Computed values

Formula; Case; Functional; Shortest distance from the molecule's H to the surface's Ru [Å]; Height of the precursor's Ru above the undisturbed layer's top heavy atom [Å]; Net Bader charge of the adsorbed molecule [e]
bare Ru(0001); "bis(cyclopentadienyl)ruthenium adsorbed on a full inhibitor layer of acetylacetone (enol) (bound by Hacac → C5H7O2* + ½ H2; 2.5 per nm²), less one molecule per cell,, 1.57 nm² cell"; r2SCAN+rVV10; 2.36; 2.1; 0.02